{"compound": "Ni2As2O7 (nickel pyroarsenate)", "space_group": "C2/m, no. 12", "system": "at 15 GPa", "method": "DFT-HSE06", "remark": "without LO-TO splitting", "highest Γ-point phonon frequency [cm-1]": 1134}
{"compound": "Na2ThAs2", "space_group": "P-3m1, no. 164", "method": "DFT-HSE06", "remark": "without LO-TO splitting", "highest Γ-point phonon frequency [cm-1]": 198}
{"compound": "Li2CaOS", "space_group": "P4/mmm, no. 123", "method": "DFT (LDA)", "remark": "without LO-TO splitting", "highest Γ-point phonon frequency [cm-1]": 530}
{"compound": "Ir3Si", "space_group": "I4/mcm, no. 140", "method": "DFT-PBEsol", "remark": "without LO-TO splitting", "highest Γ-point phonon frequency [cm-1]": 436}
{"compound": "KTl2InBr4", "space_group": "P2/m", "system": "-0.8% biaxial strain in the (100) plane", "method": "DFT-r2SCAN", "remark": "without LO-TO splitting", "highest Γ-point phonon frequency [cm-1]": 120}
{"compound": "FeWB4", "space_group": "Immm, no. 71", "method": "DFT-r2SCAN", "remark": "doubtful; without LO-TO splitting", "highest Γ-point phonon frequency [cm-1]": 878}
{"compound": "TaW2Nb2", "space_group": "I4/mmm, no. 139", "method": "MACE-MPA-0 (machine-learned potential)", "remark": "without LO-TO splitting", "highest Γ-point phonon frequency [cm-1]": 237}
{"compound": "CdHgSeTe", "space_group": "P3m1", "method": "PET-OMat-S (machine-learned potential)", "remark": "without LO-TO splitting", "highest Γ-point phonon frequency [cm-1]": 159}
{"compound": "Ca2Au2SeTeF2", "space_group": "P4mm", "method": "SevenNet-0 (machine-learned potential)", "remark": "without LO-TO splitting", "highest Γ-point phonon frequency [cm-1]": 268}
{"compound": "AuIrO2", "space_group": "P63/mmc, no. 194", "system": "on the lattice of AuAlO2", "method": "DFT-HSE06", "remark": "doubtful: two programs disagree under PBEsol; without LO-TO splitting", "highest Γ-point phonon frequency [cm-1]": 804}
{"compound": "In5Al2P4As3", "space_group": "R3m, no. 160", "method": "DFT-PBEsol", "remark": "without LO-TO splitting", "highest Γ-point phonon frequency [cm-1]": 428}
{"compound": "CdThF6", "space_group": "Fm-3m", "system": "on the lattice of CaThF6", "method": "DFT-PBEsol", "remark": "without LO-TO splitting", "highest Γ-point phonon frequency [cm-1]": 567}